Calculated properties

MgFeGe2 [Pbam], (100) surface by r2SCAN meta-GGA => surface energy 0.75 J/m²
Ca3AlO [Pm-3m], (110) surface by r2SCAN meta-GGA => surface energy 0.87 J/m²
intermetallic Li₄MoFe₈ [I4/m] by r2SCAN meta-GGA => largest atomic moment 2.88 μB, magnetisation 1.37 T, size of the spin polarisation at Fermi level 20 %, lead of parallel spins over the best other order 36 meV per magnetic atom
cubic MoLiCsO₄(110) slab by r²SCAN+rVV10 => surface energy 0.38 J/m²
Ni₇YAg₂₃KF₄₈ [P1̄] by r²SCAN+U => shear modulus 15 GPa, Young's modulus 41 GPa
U₃V₂O₂₃Se₃ [C2] by r²SCAN+D4 => volume 15.4 Å³ per atom
Pr₂O₂CN₂ [P3̄m1] by r2SCAN meta-GGA => formation energy -2.23 eV per atom
Nb₄O₁₁ [P1] by r2SCAN meta-GGA => calculated band gap 2.55 eV
rhodium tantalum oxide RhTaO₄ [I4₁md] by r2SCAN meta-GGA => density 8.58 g/cm³, energy above competing phases 12 meV/atom, cohesive energy 6.31 eV/atom
NbAl₆CuBa₁₆Sb₈S₄₀ [P1] by HSEsol => calculated band gap with spin-orbit coupling 1.67 eV, density 4.18 g/cm³, energy above competing phases 18 meV/atom
strontium zirconium oxide Sr₂Zr₃O₈ [C2/m], (110) surface by r2SCAN meta-GGA => surface energy 1.06 J/m²
AlZn₃CuPt₉Ni₂ [Pmmm] by r2SCAN meta-GGA => volume 14.0 Å³ per atom